{"formula": "W-substitutional Zr in freestanding ML 2H-WS2", "xc": "dielectric-dependent range-separated hybrid r²SCAN", "most stable charge state for EF at midgap [e]": -1, "q_max (stable charge states) [e]": 1, "lowest stable charge state [e]": -2}
{"formula": "substitutional Cl on the S sublattice next to an adjacent V_S in the same S sublayer of unsupported monolayer 2H-MoS2", "xc": "rev-vdW-DF2", "most stable charge state for EF at midgap [e]": 0.00}
{"formula": "Se-substitutional Te in freestanding ML 2H-MoSe2", "xc": "dielectric-dependent range-separated hybrid r²SCAN", "most stable charge state for EF at midgap [e]": 0.00, "single stable charge state [e]": 0.00}
{"formula": "Nb on W's site in free-standing monolayer WSe2 (2H) under 4% biaxial tension", "xc": "r²SCAN+rVV10", "most stable charge state for EF at midgap [e]": -1}
{"formula": "K_ad on free-standing ML h-BN", "xc": "r²SCAN+rVV10", "remark": "a further charge may be stable", "most stable charge state for EF at midgap [e]": 1}
{"formula": "Sn-site As in free-standing 1T-SnS2 single layer", "xc": "rev-vdW-DF2", "most stable charge state for EF at midgap [e]": 0.00}
{"formula": "substitutional CO on the Te site in a freestanding 2H-MoTe2 monolayer", "xc": "hybrid DFT (HSE06)", "most stable charge state for EF at midgap [e]": 0.00, "q_max (stable charge states) [e]": 0.00, "lowest stable charge state [e]": -1}
{"formula": "an adatom of N on free-standing monolayer 1T-HfS2", "xc": "r²SCAN+rVV10", "remark": "a further charge may be stable", "most stable charge state for EF at midgap [e]": 0.00}